When SiO2 (amorphous) is measured, the ionisation energy is 9.4 eV. When a (001)-oriented surface of alpha-cristobalite SiO<sub>2</sub> (film thickness 8.8 Å) is calculated with DFT (PBEsol), the ionization energy is 8.08 eV.

When Sn on the Ga site (site 2 of 2) in InGa<sub>2</sub>N<sub>3</sub> [P6<sub>3</sub>mc, #186] (site fraction 1/12) is calculated with DFT (r2SCAN), the calculated widest gap near the Fermi level is 0.540 eV and the calculated gap between filled and empty levels is 0.000 eV.

We ran DFT-LDA on the (010) surface of Ga2AlN3 [Immm] (8.3 Å film) and found that its ionization energy is 4.87 eV.

When ZrSnSe<sub>4</sub> [I-4, #82] is calculated with DFT (PBEsol), the volume is 30.1 Å³/atom.